Calculated properties

| Compound | Case | Method | Remark | Result |
|---|---|---|---|---|
| the aqueous cleavage of the Si-N bond of Si(NH2)2F-NHSiH3 (a cluster model of silicon nitride) by H3PO4 with H3O⁺ | 3 further explicit waters, etchant at 1 mol/L, its parts already together, associative path | ωB97M-V/C-PCM//B3LYP-D4 | this method missed its lab check; probably overstates the barrier, as another protonated group would leave first; ωB97M-V's Si-N barriers are far below those from measured etch rates | overall free-energy barrier ΔG‡ (25 °C, largest climb from the reactants or any earlier minimum) 50.2 kJ/mol; log10(k_Eyring/s⁻¹) per bond at 25 °C with 1 mol/L pre-associated etchant 4.0 |
| O–O-preserving pathway for Hf–N cleavage by H2O2(aq) in a Hf(OH)3-NH2 cluster representing the oxidized surface of hafnium nitride | 3 further explicit waters, etchant at 1 mol/L, a path on which the metal first binds the new group | LC-ωPBE-D3(BJ)/SMD//B3LYP-D4 | this method missed its lab check; the metal has fewer neighbors than in many solids, so may react far more easily than its film; the metal may hold too few waters; ωB97M-V's barriers on metals are below measured ones | overall free-energy barrier ΔG‡ (25 °C, largest climb from the reactants or any earlier minimum) 53.6 kJ/mol; log10 of the Eyring rate constant per bond (s⁻¹) at 25 °C and 1 M etchant 3.4 |
| aqueous cleavage of the Si-O bond of SiH-O at a corner of the cage Si4O6, whose other corners bear H (a cluster model of hydrogen silsesquioxane) by OH⁻ | 3 further explicit waters, etchant at 1 mol/L, associative path | ωB97M-V/SMD//B3LYP-D4 | this method missed its lab check; rough, as its top isn't a saddle | overall free-energy barrier ΔG‡ (25 °C, largest climb from the reactants or any earlier minimum) 43.5 kJ/mol; log10 of the Eyring rate constant per bond (s⁻¹) at 25 °C and 1 M etchant 5.2; common logarithm of the per-bond second-order rate constant k2 in L mol⁻¹ s⁻¹ (Eyring theory, 25 °C, infinite dilution) 5.2 |
| the aqueous cleavage of the Zr-N bond of ZrF3-NHZr(OH)3 (a cluster model of the oxidised surface of a nitride of Zr) by HF | 3 further explicit waters, etchant at 1 mol/L, a path on which the metal first binds the new group | ωB97M-V/C-PCM//B3LYP-D4 | this method missed its lab check; the metal has fewer neighbors than in many solids, so may react far more easily than its film; the metal may hold too few waters; ωB97M-V's barriers on metals are below measured ones; forms with a further bridge, which can be much lower, were left out | overall free-energy barrier ΔG‡ (25 °C, largest climb from the reactants or any earlier minimum) 69.4 kJ/mol; log10 of the Eyring rate constant per bond (s⁻¹) at 25 °C and 1 M etchant 0.6 |
| aqueous cleavage of the Ge-Si bond of Ge(OSiH3)(SiH3)2-SiH3 (a cluster model of SiGe under its native oxide) by F⁻ | 3 further explicit waters, etchant at 1 mol/L, associative path | PBE0-D3(BJ)/SMD//B3LYP-D4 | this method missed its lab check; ωB97M-V's barriers for Ge and SiGe are far above those from measured etch rates | overall free-energy barrier ΔG‡ (25 °C, largest climb from the reactants or any earlier minimum) 152.1 kJ/mol; log10 of the Eyring rate constant per bond (s⁻¹) at 25 °C and 1 M etchant -13.9 |
| aqueous cleavage of the Ge-Ge bond of Ge(OH)2-Ge on an edge of a ten-atom cage cut from germanium and capped with H, as on a (100) face (a cluster model of germanium) by HF | 3 further explicit waters, etchant at 1 mol/L, associative path | PBE0-D3(BJ)/SMD//B3LYP-D4 | this method missed its lab check; ωB97M-V's barriers for Ge and SiGe are far above those from measured etch rates | overall free-energy barrier ΔG‡ (25 °C, largest climb from the reactants or any earlier minimum) 120.9 kJ/mol; log10 of the Eyring rate constant per bond (s⁻¹) at 25 °C and 1 M etchant -8.4 |
| aqueous cleavage of the Si-N bond of SiF3-NHSiH3 (a cluster model of silicon nitride) by NH2OH (by its O) | 3 further explicit waters, etchant at 1 mol/L, associative path | ωB97M-V/C-PCM//B3LYP-D4 | this method missed its lab check; another path, with a much lower barrier, may be taken instead; ωB97M-V's Si-N barriers are far below those from measured etch rates | overall free-energy barrier ΔG‡ (25 °C, largest climb from the reactants or any earlier minimum) 38.7 kJ/mol; log10 of the Eyring rate constant per bond (s⁻¹) at 25 °C and 1 M etchant 6.0 |
| Si–Cl bond scission in Si(OH)3-Cl by F⁻(aq) | 3 further explicit waters, etchant at 1 mol/L, associative path | DLPNO-CCSD(T)/CBS//B3LYP-D4 plus ωB97M-V/SMD solvation | this method missed its lab check | overall free-energy barrier ΔG‡ (25 °C, largest climb from the reactants or any earlier minimum) 29.4 kJ/mol; log10 of the Eyring rate constant per bond (s⁻¹) at 25 °C and 1 M etchant 7.6 |